First-principles data

## SnO2(110) (rutile), originally bare, carrying 3.1 adsorbed H per nm², reaction 1/2 H2(g) → H(surface), lateral cell area of 1.29 nm²
HSE06//r2SCAN+rVV10 results
remark: not checked against measurements; a rebuilt layer, which a real surface needn't reach; electrons probably enter the slab's conduction band, so it's sensitive to the cell and method; sensitive to the slab's thickness
average reaction energy from zero to this coverage: -0.94 eV
coverage-averaged reaction energy, 1.6 nm⁻² → this coverage: -0.89 eV

## bare amorphous Al2O3, C atom (bonded to H, N and C; one of 2 alike) of intact adsorbed pyridine, coverage 0.90 per nm²
r2SCAN ΔSCF on r2SCAN+rVV10 geometries results
remark: one small patch, and a learned potential made the glass; a bond of the surface opens
binding energy Eb of the carbon 1s level with respect to the vacuum level of the surface without adsorbates (calibrated to one measured line): 292.73 eV

## reaction Ru(acac)3* + H* → Ru(acac)2* + Hacac* on Al-terminated RuAl(100) precovered with 11.2 H per nm², 1.61 nm² cell, Hacac: acetylacetone (enol), acac: acetylacetonate
harmonic transition-state theory on optB88-vdW//rev-vdW-DF2 results
remark: the same calculation in rev-vdW-DF2 missed its lab check on clean surfaces' barriers; the barrier may be far too high, as the path may not begin at the reactant's lowest pose; a lower path, on which other bonds change too, may exist; only an estimate, as no saddle converged; may be too fast, as any rise to the separated fragments isn't counted
log10 of the forward rate constant in site⁻¹ s⁻¹ at 200 °C and unit coverages: -15.1
log10 of the forward rate constant in site⁻¹ s⁻¹ at 300 °C and unit coverages: -10.2
log10 of the forward rate constant in site⁻¹ s⁻¹ at 400 °C and unit coverages: -6.7

## GaF3(01-12) with one added GaF3 unit, reaction Ga* + 3 F* + 3 SiBr4(g) → GaBr3(g) + 3 SiFBr3(g) at the added Ga atom (originally bonded to 6 F), lateral cell area of 2.01 nm²
r2SCAN+rVV10 results
remark: this method missed its lab check on which materials etch
overall reaction energy, normalized per atom removed: -0.21 eV

## SiHBr3 + H2 → SiH2Br2 + HBr (gas-phase protonolysis)
r2SCAN-D4//ωB97X-D3(BJ) results
ΔH_rxn at 298 K: 78.8 kJ/mol

## reaction Ni(EtCp)2* → Ni(cyclo[C(CHCH3)CHCHCHCH])(EtCp)* + H* on Ni/Si-terminated NiSi(111) precovered with 2.6 N(CH3)2 per nm², simulation cell of 1.54 nm² in the surface plane
harmonic transition-state theory on rev-vdW-DF2 results
remark: this method missed its lab check on clean surfaces' barriers; any barrier to entering the layer is left out; may be too fast, as any rise to the separated fragments isn't counted
log10 of the unblocked reaction probability per gas-surface encounter at 300 °C (no blocking by the layer): -2.1

## reaction Al(N(CH3)2)3* → Al(N(CH3)2)2* + N(CH3)2* on Al/Cu-terminated θ-CuAl2(101)
RPBE//rev-vdW-DF2 results
forward activation barrier from the adsorbed reactant: 0.38 eV
transition-state energy referenced to the vapour-phase reactant: -0.33 eV

## HfC (space group Fm-3m), Ni migration by the vacancy mechanism, on Hf's site, paired with a vacancy of Hf
r2SCAN meta-GGA results
remark: not checked against measurements
solute–vacancy binding enthalpy at 0 K (positive when the pair is bound): 2.07 eV